DFT results

Formula	Symmetry	Theory	Remark	net spin moment [μB/atom]
RbRhTe2	P-3m1	r²SCAN+rVV10	-	0.0
NaCr(SeO₃)₂	P3	r²SCAN+U	the magnetic order is undecided	0.1